monoclinic cesium gallium selenide CsGaSe2 in #15, substitutional tin on the gallium site (SnGa), sublattice concentration 1/8 by r²SCAN → calculated widest DOS gap near the Fermi level E_F 1.371 eV, calculated energy gap between occupied and unoccupied states 0.000 eV